rubidium calcium fluoride (RbCaF3) (P4/mbm), Rb-site K, 1 in 6 / HISS+SOC / calculated maximum gap around the Fermi energy 9.880 eV / calculated E<sub>LUMO</sub> − E<sub>HOMO</sub> 9.880 eV [measured: undoped RbCaF3 (Pm-3m): band gap 10.9 eV]
Cd<sub>6</sub>S<sub>5</sub>Se (P2/m) / HISS / calculated maximum gap around the Fermi energy 1.246 eV / calculated E<sub>LUMO</sub> − E<sub>HOMO</sub> 1.246 eV
In3AlAs4 (Amm2) / HSE06 / calculated maximum gap around the Fermi energy 0.873 eV / calculated E<sub>LUMO</sub> − E<sub>HOMO</sub> 0.873 eV
HSbS<sub>2</sub> (P-1), neutral V<sub>Sb</sub> center, 32-atom cell / HSE06+D3(BJ) (remark: doubtful) / calculated maximum gap around the Fermi energy 0.693 eV
Mg2V2O7 (C2/c), neutral O vacancy (site 1 of 4), 44-atom cell / HSEsol / calculated maximum gap around the Fermi energy 2.852 eV / calculated E<sub>LUMO</sub> − E<sub>HOMO</sub> 2.852 eV
Ba2CuTeO6 (I4/mmm), Nb substituting for Te, 1 in 4 / r2SCANh / calculated maximum gap around the Fermi energy 0.954 eV / calculated E<sub>LUMO</sub> − E<sub>HOMO</sub> 0.000 eV / net spin magnetic moment per cell 5 μ_B / highest spin magnetic moment among all atomic sites 0.888 μ_B
MoWSeTe<sub>3</sub>, two-dimensional structure / HSE06 / calculated maximum gap around the Fermi energy 1.565 eV / calculated E<sub>LUMO</sub> − E<sub>HOMO</sub> 1.565 eV
InGa3Se3S, neutral Ga-on-In antisite in a sheet, 32-atom cell / HSE06 / calculated maximum gap around the Fermi energy 2.665 eV / calculated E<sub>LUMO</sub> − E<sub>HOMO</sub> 2.665 eV